Simulation summary

| Formula | Symmetry | System | experimental value | Method | Remark | net magnetization [μB/atom] |
|---|---|---|---|---|---|---|
| Mn2Sb | P4/nmm | (100) surface, 7.7 Å film | - | DFT (LDA) | not the ground state | 1.89 |
| (110) CoAg surface | P4/nmm, tetragonal | d_slab = 5.8 Å | - | DFT-PBEsol | - | 0.91 |
| Rb2MnHgF6 | Fm-3m, cubic | - | - | DFT-r2SCAN | - | 0.30 |
| Sr2SnRuO6 | I4/m, tetragonal | - | - | DFT-PBE | not the ground state | 0.20 |
| NiClBr | R3m | - | - | LDA+U | - | 0.67 |
| (001) CoNi surface | Fd-3m, cubic | d_slab = 6.9 Å | - | rev-vdW-DF2 | doubtful | 1.20 |
| MnSeO3 | Pnma | - | - | MS2 | not the ground state | 1.00 |
| (001) Fe surface | Fm-3m, cubic | d_slab = 3.6 Å | - | WC | - | 2.63 |
| YMn6Sn6 | P6/mmm | - | - | DFT-PBE | - | 0.99 |
| D03 Fe3Al | - | - | saturation moment per atom = 1.3 μB | DFT-r2SCAN | - | 1.75 |
| Fe3Rh3SiGe2 | P-6, hexagonal | - | - | DFT-PBEsol | - | 0.93 |
| L11 NiCu | - | - | - | DFT-r2SCAN | - | 0.19 |
| TiN | P-6m2, hexagonal | - | - | DFT-PBEsol | - | 0.21 |
| MgVF5 | C2/c, monoclinic | - | - | DFT-r2SCAN | - | 0.29 |
| Mn2P | P-62m, hexagonal | - | - | DFT-r2SCAN | - | 1.66 |
| Fe2CoNi | Pmmm, orthorhombic | - | - | DFT-PBE | - | 1.86 |
| 2H-VS2 | P63/mmc, hexagonal | atomically thin sheet, 2-layer | - | PBE+D3(BJ) | - | 0.30 |
| (110) L10 NiFe surface | P4/mmm, tetragonal | d_slab = 3.5 Å | - | DFT-PBEsol | - | 1.76 |
| CdI2-type CoO2 | - | - | - | PBE+D3(BJ) | doubtful: the pseudopotential, basis or grid may have caused an error | 0.30 |
| MnBi | - | slab model of the (10-10) surface, thickness ~11 Å, P replacing the outermost Bi atoms | - | DFT-PBE | - | 1.79 |
| IrCo2Ni | - | slab model of the (100) surface, ~10 Å thick ({100} of the parent tetragonal lattice), outermost Co replaced by Pt | - | RPBE | - | 1.04 |
| HfTaNbTiO8 | Cmm2 | - | - | DFT-PBE | - | 0.16 |
| MgMnMo2N4 | P-3m1, trigonal | - | - | DFT-r2SCAN | - | 0.39 |
| (101) BaCr2As2 surface | I4/mmm, tetragonal | d_slab = 7.8 Å | - | DFT-PBE | not the ground state | 1.20 |
| VCrSe2 | P-3m1 | (10-10) surface, 12.6 Å film | - | DFT-PBEsol | not the ground state; doubtful | 0.94 |
| CeFeNiSi | Cmcm | - | - | DFT-PBE | - | 0.11 |
| modderite (CoAs) | - | (010) surface plane, d_slab = 7.0 Å | - | r2SCAN+rVV10 | - | 0.24 |
| Ca2Ti2MnO8 | C2/m | - | - | DFT-r2SCAN | - | 0.23 |
| (110) MnCoPd2 surface | Pmmm, orthorhombic | d_slab = 6.7 Å | - | DFT-PBE | - | 1.67 |
| CoFe | - | slab model of the (001) surface, slab thickness ca. 8 Å, Miller indices {110} referred to the underlying cubic lattice | - | DFT-PBE | - | 2.21 |
| (110) L21 TiCo2Sn surface | - | d_slab = 8.5 Å | - | DFT (LDA) | - | 0.05 |
| MnSnO3 | R3c, rhombohedral | - | - | DFT-PBEsol | not the ground state | 0.99 |